1. beta-Si3N4 (space group P63/m), O_i defect, neutral, averaged over directions: PBEsol (partly with r²SCAN force constants) + T-matrix and Boltzmann transport (remark: the same calculation in r2SCAN missed its lab check; this method makes the pure crystal's conductivity far too high; a defect's relative effect may be much too large) defect concentration for a 10% reduction in lattice thermal conductivity at 300 K 1.5e+19 cm⁻³, defect concentration for a 50% reduction in lattice thermal conductivity at 300 K 2.8e+20 cm⁻³
2. 4H-SiC, Bi_C defect, 4H polytype, hexagonal (h) C site, charge +1, no free-carrier scattering, averaged over directions: r²SCAN + T-matrix and Boltzmann transport (remark: this method missed its lab check on dopants that give free carriers; the defect's scattering is probably a little low) defect concentration for a 10% reduction in lattice thermal conductivity at 300 K 1.4e+18 cm⁻³, defect concentration for a 50% reduction in lattice thermal conductivity at 300 K 2.8e+19 cm⁻³
3. ZnInGaO4 (space group R3m), Ge_Zn defect, ordered model, charge +2, no free-carrier scattering, averaged over directions: PBEsol (partly with r²SCAN force constants) + T-matrix and Boltzmann transport (remark: the same calculation in r2SCAN missed its lab check on dopants that give free carriers; the defect's scattering is probably a little low; the real, disordered material conducts heat much less well) defect concentration for a 10% reduction in lattice thermal conductivity at 300 K 6.5e+19 cm⁻³
4. zinc-blende GeSi, Sb_Ge defect, ordered model, charge +1, no free-carrier scattering: r²SCAN + T-matrix and Boltzmann transport (remark: this method missed its lab check on dopants that give free carriers; the real, disordered material conducts heat much less well) defect concentration for a 10% reduction in lattice thermal conductivity at 300 K 1.1e+19 cm⁻³, defect concentration for a 50% reduction in lattice thermal conductivity at 300 K 1.6e+20 cm⁻³
5. c-BP, V_B, charge -3, no free-carrier scattering: HSE06 (partly with r²SCAN force constants) + T-matrix and Boltzmann transport (remark: the same calculation in r2SCAN missed its lab check on dopants that give free carriers; from a small supercell, whose images affect the defect strongly; a lower structure may have been missed; this charge state may not be the stable one) defect concentration for a 10% reduction in lattice thermal conductivity at 300 K 2.1e+18 cm⁻³, defect concentration for a 50% reduction in lattice thermal conductivity at 300 K 3.7e+19 cm⁻³
6. C (space group Fd-3m), Bi on C's site, charge +1, no free-carrier scattering: PBEsol (partly with r²SCAN force constants) + T-matrix and Boltzmann transport (remark: the same calculation in r2SCAN missed its lab check on dopants that give free carriers; from a small supercell, whose images affect the defect strongly) defect concentration for a 10% reduction in lattice thermal conductivity at 300 K 1e+18 cm⁻³, defect concentration for a 50% reduction in lattice thermal conductivity at 300 K 1.6e+19 cm⁻³
7. α-Ga2O3 (space group R-3c), F on O's site, charge +1, no free-carrier scattering, averaged over directions: r²SCAN + T-matrix and Boltzmann transport (remark: this method missed its lab check on dopants that give free carriers; the defect's scattering is probably a little low) defect concentration for a 10% reduction in lattice thermal conductivity at 300 K 3.7e+20 cm⁻³
8. GaN, Sb_Ga defect, neutral, averaged over directions: r²SCAN + T-matrix and Boltzmann transport (remark: this method missed its lab check) defect concentration for a 10% reduction in lattice thermal conductivity at 300 K 2.8e+18 cm⁻³, defect concentration for a 50% reduction in lattice thermal conductivity at 300 K 4.5e+19 cm⁻³
9. α-Al2O3 (space group R-3c), interstitial N, charge -3, no free-carrier scattering, averaged over directions: PBEsol (partly with r²SCAN force constants) + T-matrix and Boltzmann transport (remark: the same calculation in r2SCAN missed its lab check on dopants that give free carriers; the defect's scattering is probably a little low) defect concentration for a 10% reduction in lattice thermal conductivity at 300 K 2.5e+19 cm⁻³, defect concentration for a 50% reduction in lattice thermal conductivity at 300 K 4.7e+20 cm⁻³
10. GaAs, B_i defect, charge +1, no free-carrier scattering: r²SCAN + T-matrix and Boltzmann transport (remark: this method missed its lab check on dopants that give free carriers; the defect's scattering is probably a little low) defect concentration for a 10% reduction in lattice thermal conductivity at 300 K 6.5e+18 cm⁻³, defect concentration for a 50% reduction in lattice thermal conductivity at 300 K 1.1e+20 cm⁻³
11. cubic BN, Na_B defect, charge +1, 3 unpaired electrons, no free-carrier scattering: HSE06 (partly with r²SCAN force constants) + T-matrix and Boltzmann transport (remark: the same calculation in r2SCAN missed its lab check on dopants that give free carriers; the defect's scattering is probably a little low; leaves out scattering by the defect's spin or reorientation; from a small supercell, whose images affect the defect strongly) defect concentration for a 10% reduction in lattice thermal conductivity at 300 K 3.2e+18 cm⁻³, defect concentration for a 50% reduction in lattice thermal conductivity at 300 K 5.7e+19 cm⁻³
12. wurtzite AlN (space group P63mc), interstitial C, charge +2, no free-carrier scattering, averaged over directions: HSE06 (partly with r²SCAN force constants) + T-matrix and Boltzmann transport (remark: the same calculation in r2SCAN missed its lab check on dopants that give free carriers; the defect's scattering is probably a little low; from a small supercell, whose images affect the defect strongly; rough, as a distortion around the defect is nearly unstable) defect concentration for a 10% reduction in lattice thermal conductivity at 300 K 2.1e+18 cm⁻³, defect concentration for a 50% reduction in lattice thermal conductivity at 300 K 3.1e+19 cm⁻³